Calculated properties

GaAl7N8 in Cm, interstitial Mg, an ordered alloy; r²SCAN; shortest Mg–N bond length, q = +2 2.01 Å; shortest Mg–N bond length, q = 0 1.96 Å